Calculated properties

Compound	Space group	System	Functional	Eg (r2SCAN+U+V) [eV]
AsCrS3	C2/m	element: Cr	r2SCAN+U+V (U and V by linear response)	0.68